{"formula": "gas-phase reaction Zn(iPr)2 + HF → Zn(iPr)F + C3H8", "xc": "PBE0-D3(BJ)", "absolute wavenumber of the transition state's imaginary normal mode [1/cm]": 1002, "length of the F-H bond being cleaved at the first-order saddle point [Å]": 1.162, "length of the Zn-C bond being cleaved at the first-order saddle point [Å]": 2.139, "C-H distance of the forming bond at the TS [Å]": 1.437, "Zn-F distance of the forming bond at the TS [Å]": 2.105}
{"formula": "the gas-phase reaction HfBr4 + H2S → HfBr3(SH) + HBr", "xc": "PBE0-D3(BJ)", "absolute wavenumber of the transition state's imaginary normal mode [1/cm]": 93, "length of the S-H bond being cleaved at the first-order saddle point [Å]": 1.914, "length of the Hf-Br bond being cleaved at the first-order saddle point [Å]": 3.033, "Br-H distance of the forming bond at the TS [Å]": 1.533, "Hf-S distance of the forming bond at the TS [Å]": 2.513}
{"formula": "gas-phase reaction Hf(OiPr)4 → HfH(OiPr)3 + Me2CO", "xc": "PBE0-D3(BJ)", "absolute wavenumber of the transition state's imaginary normal mode [1/cm]": 99, "length of the C-H bond being cleaved at the first-order saddle point [Å]": 2.170, "length of the Hf-O bond being cleaved at the first-order saddle point [Å]": 2.325, "Hf-H distance of the forming bond at the TS [Å]": 1.913}
{"formula": "gas-phase reaction Hf(MeCp)(OiPr)3 → Hf(MeCp)(OH)(OiPr)2 + propene", "xc": "PBE0-D3(BJ)", "absolute wavenumber of the transition state's imaginary normal mode [1/cm]": 1874, "length of the C-H bond being cleaved at the first-order saddle point [Å]": 1.327, "length of the O-C bond being cleaved at the first-order saddle point [Å]": 1.994, "O-H distance of the forming bond at the TS [Å]": 1.322}
{"formula": "the gas-phase reaction AgCp + H2O → Ag(OH) + CpH", "xc": "PBE0-D3(BJ)", "absolute wavenumber of the transition state's imaginary normal mode [1/cm]": 653, "length of the O-H bond being cleaved at the first-order saddle point [Å]": 1.464, "length of the Ag-C bond being cleaved at the first-order saddle point [Å]": 2.982, "C-H distance of the forming bond at the TS [Å]": 1.255, "Ag-O distance of the forming bond at the TS [Å]": 2.141}
{"formula": "the gas-phase reaction vtms → SiH(CH3)3 + C2H2", "case": "vtms: vinyltrimethylsilane, SiC5H12", "xc": "PBE0-D3(BJ)", "modulus of the imaginary harmonic frequency of the transition structure [1/cm]": 409, "transition-state C–H bond length for the bond being broken [Å]": 1.281, "transition-state Si–C bond length for the bond being broken [Å]": 3.042, "length of the forming Si-H bond in the transition state [Å]": 1.647}
{"formula": "gas-phase reaction HfCp(OtBu)3 → HfCp(OH)(OtBu)2 + Me2C=CH2", "xc": "PBE0-D3(BJ)", "absolute wavenumber of the transition state's imaginary normal mode [1/cm]": 1563, "length of the C-H bond being cleaved at the first-order saddle point [Å]": 1.261, "length of the O-C bond being cleaved at the first-order saddle point [Å]": 2.141, "O-H distance of the forming bond at the TS [Å]": 1.403}
{"formula": "the gas-phase reaction PtMe2(cod) + HF → PtMeF(cod) + CH4", "case": "cod: 1,5-cyclooctadiene", "xc": "PBE0-D3(BJ)", "absolute wavenumber of the transition state's imaginary normal mode [1/cm]": 991, "length of the F-H bond being cleaved at the first-order saddle point [Å]": 1.246, "length of the Pt-C bond being cleaved at the first-order saddle point [Å]": 2.341, "C-H distance of the forming bond at the TS [Å]": 1.320, "Pt-F distance of the forming bond at the TS [Å]": 2.383}
{"formula": "gas-phase reaction Al(CH3CH(CH3)O)(N(CH3)2)2 → AlH(N(CH3)2)2 + CH3C(CH3)O", "xc": "PBE0-D3(BJ)", "modulus of the imaginary harmonic frequency of the transition structure [1/cm]": 298, "transition-state C–H bond length for the bond being broken [Å]": 2.06, "transition-state Al–O bond length for the bond being broken [Å]": 1.923, "length of the forming Al-H bond in the transition state [Å]": 1.66}
{"formula": "the gas-phase reaction Zr(iPr)(NMe2)3 → ZrH(NMe2)3 + propene", "xc": "PBE0-D3(BJ)", "absolute wavenumber of the transition state's imaginary normal mode [1/cm]": 187, "length of the C-H bond being cleaved at the first-order saddle point [Å]": 1.904, "length of the Zr-C bond being cleaved at the first-order saddle point [Å]": 2.588, "Zr-H distance of the forming bond at the TS [Å]": 1.900}
{"formula": "gas-phase reaction ScMe3 + NH3 → ScMe2(NH2) + CH4", "xc": "PBE0-D3(BJ)", "absolute wavenumber of the transition state's imaginary normal mode [1/cm]": 1313, "length of the N-H bond being cleaved at the first-order saddle point [Å]": 1.310, "length of the Sc-C bond being cleaved at the first-order saddle point [Å]": 2.323, "C-H distance of the forming bond at the TS [Å]": 1.473, "Sc-N distance of the forming bond at the TS [Å]": 2.116}
{"formula": "gas-phase reaction SiMe3(NC4H8) + HF → SiMe3F + pyrrolidine", "case": "NC4H8: pyrrolidino", "xc": "PBE0-D3(BJ)", "absolute wavenumber of the transition state's imaginary normal mode [1/cm]": 236, "length of the F-H bond being cleaved at the first-order saddle point [Å]": 1.403, "length of the Si-N bond being cleaved at the first-order saddle point [Å]": 1.880, "N-H distance of the forming bond at the TS [Å]": 1.086, "Si-F distance of the forming bond at the TS [Å]": 2.244}
{"formula": "gas-phase reaction La(iBu)3 → LaH(iBu)2 + Me2C=CH2", "xc": "PBE0-D3(BJ)", "absolute wavenumber of the transition state's imaginary normal mode [1/cm]": 342, "length of the C-H bond being cleaved at the first-order saddle point [Å]": 2.063, "length of the La-C bond being cleaved at the first-order saddle point [Å]": 2.736, "La-H distance of the forming bond at the TS [Å]": 2.135}
{"formula": "gas-phase reaction MoOCl3 + H2 → Mo(O)HCl2 + HCl", "xc": "PBE0-D3(BJ)", "absolute wavenumber of the transition state's imaginary normal mode [1/cm]": 352, "d(H-H) of the breaking bond in the transition state [Å]": 1.455, "length of the Mo-Cl bond being cleaved at the first-order saddle point [Å]": 2.624, "Cl-H distance of the forming bond at the TS [Å]": 1.351, "Mo-H distance of the forming bond at the TS [Å]": 1.744}
{"formula": "gas-phase reaction SbBr3 + HF → SbFBr2 + HBr", "xc": "PBE0-D3(BJ)", "absolute wavenumber of the transition state's imaginary normal mode [1/cm]": 237, "length of the F-H bond being cleaved at the first-order saddle point [Å]": 1.108, "length of the Sb-Br bond being cleaved at the first-order saddle point [Å]": 2.964, "Br-H distance of the forming bond at the TS [Å]": 1.736, "Sb-F distance of the forming bond at the TS [Å]": 2.138}
{"formula": "the gas-phase reaction SnMe3(OEt) → SnMe3(OH) + C2H4", "xc": "PBE0-D3(BJ)", "absolute wavenumber of the transition state's imaginary normal mode [1/cm]": 1432, "length of the C-H bond being cleaved at the first-order saddle point [Å]": 1.592, "length of the O-C bond being cleaved at the first-order saddle point [Å]": 1.652, "O-H distance of the forming bond at the TS [Å]": 1.124}
{"formula": "gas-phase reaction SiH3(NH2) → SiH2 + NH3", "xc": "PBE0-D3(BJ)", "absolute wavenumber of the transition state's imaginary normal mode [1/cm]": 1600, "length of the Si-H bond being cleaved at the first-order saddle point [Å]": 1.619, "length of the Si-N bond being cleaved at the first-order saddle point [Å]": 1.887, "N-H distance of the forming bond at the TS [Å]": 1.362}
{"formula": "gas-phase reaction Y(nPr)3 → YH(nPr)2 + propene", "xc": "PBE0-D3(BJ)", "absolute wavenumber of the transition state's imaginary normal mode [1/cm]": 310, "length of the C-H bond being cleaved at the first-order saddle point [Å]": 2.034, "length of the Y-C bond being cleaved at the first-order saddle point [Å]": 2.556, "Y-H distance of the forming bond at the TS [Å]": 2.032}
{"formula": "gas-phase reaction W(O)HCl3 → WOCl2 + HCl", "xc": "PBE0-D3(BJ)", "absolute wavenumber of the transition state's imaginary normal mode [1/cm]": 621, "length of the W-H bond being cleaved at the first-order saddle point [Å]": 2.474, "length of the W-Cl bond being cleaved at the first-order saddle point [Å]": 2.634, "Cl-H distance of the forming bond at the TS [Å]": 1.312}
{"formula": "gas-phase reaction W(OMe)5 → WH(OMe)4 + HCHO", "xc": "PBE0-D3(BJ)", "absolute wavenumber of the transition state's imaginary normal mode [1/cm]": 867, "length of the C-H bond being cleaved at the first-order saddle point [Å]": 1.759, "length of the W-O bond being cleaved at the first-order saddle point [Å]": 2.008, "W-H distance of the forming bond at the TS [Å]": 1.812}
{"formula": "gas-phase reaction InMe2Et → InHMe2 + C2H4", "xc": "PBE0-D3(BJ)", "absolute wavenumber of the transition state's imaginary normal mode [1/cm]": 848, "length of the C-H bond being cleaved at the first-order saddle point [Å]": 1.685, "length of the In-C bond being cleaved at the first-order saddle point [Å]": 2.400, "In-H distance of the forming bond at the TS [Å]": 1.876}
{"formula": "gas-phase reaction CH2CHCHCCH2 → CH2CCHCCH + H2", "xc": "PBE0-D3(BJ)", "modulus of the imaginary harmonic frequency of the transition structure [1/cm]": 1182, "shortest C-H distance in the transition state (breaking bond) [Å]": 1.572, "longest C-H distance in the transition state (breaking bond) [Å]": 1.583, "length of the forming H-H bond at the TS [Å]": 0.925}
{"formula": "gas-phase reaction SiI3N(CH3)2 → SiIN(CH3)2 + I2", "xc": "PBE0-D3(BJ)", "modulus of the imaginary harmonic frequency of the transition structure [1/cm]": 216, "shortest Si-I distance in the transition state (breaking bond) [Å]": 2.399, "longest Si-I distance in the transition state (breaking bond) [Å]": 3.821, "length of the forming I-I bond at the TS [Å]": 3.678}
{"formula": "gas-phase reaction Sn(OtBu)4 → Sn(OH)(OtBu)3 + Me2C=CH2", "xc": "PBE0-D3(BJ)", "absolute wavenumber of the transition state's imaginary normal mode [1/cm]": 1450, "length of the C-H bond being cleaved at the first-order saddle point [Å]": 1.274, "length of the O-C bond being cleaved at the first-order saddle point [Å]": 2.140, "O-H distance of the forming bond at the TS [Å]": 1.366}